Simulation summary

Within r2SCAN+rVV10, Nb₂WMo₈ (C2/m, monoclinic) is found to have a volume of 16 Å³ per atom.
InGa₅BAs₇ (R3m, rhombohedral) was studied in GFN1-xTB (tight binding), where its shear modulus (Hill average) equals 24.67 GPa, its Young's modulus (Hill average) equals 65.74 GPa, its elastic constant C11 equals 93.76 GPa, its elastic constant C12 equals 55.32 GPa, its elastic constant C13 equals 40.91 GPa and its elastic constant C33 equals 128.3 GPa.
Within HSE, arsenic replacing bismuth (AsBi) in bismuth orthoborate (BiBO₃) (P2₁/c, monoclinic) (1/8 substitution) is found to have a substitution energy of 0.6 eV.
the Ca₂Ag (101̄0) surface (P6̄2m, hexagonal) (t_film = 7.1 Å) was studied in r2SCAN+SOC (remark: doubtful: it includes the strain energy of another functional's geometry), where its surface energy equals 0.6 J/m².
Within TPSS, a neutral Rh-on-Ru antisite in RuRh2Al3 (P4/mmm) (24-atom cell, from the pure elements) (remark: doubtful: it includes the strain energy of another functional's geometry) is found to have a formation energy of -1.0 eV.
FeBi2SnO6 (P21/c) was studied in GGA-PBEsol, where its shear modulus (Hill average) equals 51.79 GPa, its Young's modulus (Hill average) equals 139.5 GPa, its largest spin moment on one atom equals 3.408 μB, its Poisson's ratio (Hill average) equals 0.347, its longitudinal speed of sound in a polycrystal equals 4.971 km/s and its transverse speed of sound in a polycrystal equals 2.408 km/s.
LaCu₄Ga₆ (P6̄m2, hexagonal) was studied in GGA-PBEsol, where its density of states within about 0.4 eV of the Fermi level equals 0.325 states/eV per atom.
Within r2SCAN+D3(BJ)-ATM+SOC, a sheet of ScI3 (R-3) (1 layer) is found to have a formation energy of -1.6 eV per atom.
A neutral vacant niobium site (VNb) (next to 8 Nb) in Nb₅W (Cmmm, orthorhombic) (24 atoms per supercell) was studied in r²SCAN, where its mean outward shift of the defect site's first shell of neighbours equals -0.082 Å and its largest shift of a host atom equals 0.097 Å.
Within r²SCAN, phosphorus replacing boron (PB) in Ti₂TaB₆ (P6/mmm, hexagonal) (1/18 substitution) is found to have a lattice constant a of 5.347 Å, a lattice constant c of 3.265 Å, a mean distance from the doped site to its 3 nearest neighbours of 1.908 Å and a change in volume per atom of 3.035 %.
Within r²SCAN, a neutral vacant nitrogen site (VN) in ZnHfN₂ (I4̄2d, tetragonal) (32 atoms per supercell) is found to have a mean outward shift of the defect site's first shell of neighbours of -0.087 Å and a largest shift of a host atom of 0.108 Å.
A sheet of NbMo2SSe5 was studied in r²SCAN, where its lattice constant a equals 3.367 Å, its lattice constant b equals 17.47 Å and its height between the outermost atoms equals 3.377 Å.
Within r2SCAN+rVV10, HfZr2Ga2 (P4/mbm) is found to have a formation energy of -0.6 eV per atom.
Within Stillinger-Weber (force field), Cd₈TeSe₄S₃ (Cm, monoclinic) is found to have a bulk modulus of 55 GPa.
Within GGA-PBEsol, a neutral vacant tellurium site (VTe) (site 7 of 9) in a sheet of Bi₃InSb₂Te₉ (30 atoms per supercell) is found to have an electron affinity of 4.5 eV.
the Y₂Pt₂Bi (100) surface (P4/mbm, tetragonal) (t_film = 7.9 Å) was studied in AM05 (remark: doubtful), where its density of states within about 0.2 eV of the Fermi level equals 0.390 states/eV per atom.